- GeSiON2 (Cm, #8): r²SCAN elastic constant (C11) 218 GPa, elastic constant (C12) 75.0 GPa, elastic constant (C13) 28.0 GPa, elastic constant (C22) 258 GPa, elastic constant (C23) 46.7 GPa, elastic constant (C33) 297 GPa